{"formula": "a Si dangling bond (backed by three C) near the interface of SiO2 on 4H-SiC(11-20)", "case": "0.8 Å into the 4H-SiC from interface 2, total charge 0, reaction: Si• + H2 → Si-H + H", "xc": "r2SCAN+rVV10", "remark": "one path at one site in one model; the H2 is bound to the site; the same calculation in HSE06 missed its lab check", "energy of the initial state relative to the neutral dangling bond alone and H2 in the gas [eV]": 1.02, "energy of the transition state relative to the neutral dangling bond alone and H2 in the gas [eV]": 1.11, "energy of the final state relative to the neutral dangling bond alone and H2 in the gas [eV]": 1.06, "reaction energy from separated reactants to separated products [eV]": 0.94}
{"formula": "interface between SiO2 and Si(001) in model 2", "case": "Si dangling bond (backed by three Si, a centre of the Pb family) near the interface, 1.2 Å into the Si from interface 2, total charge 0, reaction: Si• + H2 → Si-H + H", "xc": "RPBE", "remark": "one path at one site in one model; the released atom ends up bonded, not free; the same calculation in HSE06 missed its lab check", "energy of the initial state relative to the neutral dangling bond alone and H2 in the gas [eV]": 0.62, "energy of the transition state relative to the neutral dangling bond alone and H2 in the gas [eV]": 0.95, "energy of the final state relative to the neutral dangling bond alone and H2 in the gas [eV]": 0.51, "reaction energy from separated reactants to separated products [eV]": 1.36}